Calculations on a Ga vacancy with added 3 H near the interface of Al₂O₃ on GaN(0001) (0.8 Å deep in GaN, interface 1, Ga-face (0001) GaN/Al₂O₃) with TASK (remark: one site in one model; a metastable level in HSE06; the defect moves or rebonds away from this site; includes a wider rearrangement of the stack; an unsure charge correction; its depth differs with its charge; the same calculation in HSE06 missed its lab check) yield a Fermi level position above the GaN VBM where the stable charge state changes between +5 and +4 of 0.04 eV.